Computed values

According to r2SCAN, monoclinic Ca2YSbO6 in Pc, no. 7 has a cell volume per atom of 13.0 A^3/atom.
At the r2SCAN level, tetragonal MgHf2FeIr2Al2 in P-4m2, no. 115 shows a cell volume per atom of 15.7 A^3/atom.
At the r2SCAN level, monoclinic NiPt in P2, no. 3 shows a cell volume per atom of 13.3 A^3/atom.
According to r2SCAN, trigonal Ba3PuSb2O9 in P-3m1, no. 164 has a cell volume per atom of 15.7 A^3/atom.